According to r²SCAN, a random alloy of Zr0.25Th0.75Ge2 (Cmcm) has a mixing enthalpy of 40.9 meV per atom, an enthalpic interaction parameter of 0.654 eV per shared site, a crystallographic density D$_x$ of 8.47 g/cm^3 and an excess volume over the linear Vegard interpolation between end members of 0.8 %.